Calculated properties

Compound, Symmetry, Case, Theory, Remark, Isotropic ⁷³Ge hyperfine coupling a [MHz], Axial ⁷³Ge hyperfine coupling b (A∥ = a + 2b) [MHz]
α-Ge, -, "substitutional copper (CuGe), at the measured lattice, charge -1, spin 1, about C3v symmetry, nucleus: Ge with 4 Ge at 2.44 to 2.45 Å, 3.96 Å from the atom with the most spin, mean of 3 alike", DD-PBE0 on HSE06 geometries, the ground state is unsure; probably depends on the cell's size; sensitive to the k-mesh; the isotropic part lacks core polarization, -1.91, -0.53
rutile GeO₂, P4₂/mnm, "germanium-site technetium (TcGe), charge -1, spin 1, about D2h symmetry, nucleus: Ge with 6 O at 1.85 to 1.93 Å, 3.42 Å from the atom with the most spin, mean of 4 alike", DD-PBE0 on HSE06 geometries, "rough, as it's sensitive to the k-mesh; the isotropic part lacks core polarization", 2.41, -0.05
zinc-blende SiGe, F4̄3m, "silicon-site nickel (NiSi), an ordered alloy, charge -2, spin 1, about C3v symmetry, nucleus: Ge with 1 Ni at 2.33 Å and 3 Si at 2.39 to 2.41 Å, 2.33 Å from the atom with the most spin, mean of 3 alike", HSE06, the isotropic part lacks core polarization, -32.3, -1.28
wurtzite AlN, P63mc, "Ge on Al's site next to Zn on Al's site, charge -1, spin 1/2, about C1 symmetry, nucleus: Ge with 4 N at 1.90 to 2.00 Å, part of the defect and with the most spin", PBEsol on HSE06 geometries, this charge is never the stable one; the isotropic part lacks core polarization, -471, -5.98